formula & system & theory & remark & core-level Hf 4f7/2 binding-energy shift (relative to the substrate's own line) [eV] \\
\hline
am-HfO$_{2}$ with a surface OH concentration of 6.7 per nm² & surface Hf atom (bonded to 6 O, and to O of the adsorbate; 3.0 Å below the adsorbate-free surface's top heavy atom) beside intact adsorbed BuOH, at a coverage of 0.84/nm² & PBEsol ΔSCF on r2SCAN+rVV10 geometries & its lab check passed, but had no case like this; one small patch, and a learned potential made the glass; less sure for a transition metal in a compound & 0.39 \\